Q: What does DD-PBE0 on HSE06 geometries give for an As atom occupying a N lattice site (As$_{\mathrm{N}}$) in beta-silicon nitride (P6$_{3}$/m) (charge -3, spin 1/2, on the N site with 3 Si at a mean 1.74 Å, about C1 symmetry, nucleus: Si with 4 N at 1.71 to 1.75 Å, 5.29 Å from the atom with the most spin) (remark: this charge is never the stable one)?
A: The spin density integrated over the atom's Voronoi cell is 0.004 electrons.

Task: estimate the r2SCAN on HSE06 geometries result for a C atom occupying an O lattice site (C$_{\mathrm{O}}$) in o-hafnia (Pca2$_{1}$) (charge -1, spin 1/2, on the O site with 4 Hf at a mean 2.18 Å, about C1 symmetry, nucleus: Hf with 6 O at 2.05 to 2.26 Å and 1 C at 2.13 Å, 2.13 Å from the atom with the most spin) (remark: the electron may be partly the host's own).
Answer: spin density integrated over the atom's Voronoi cell 0.002 electrons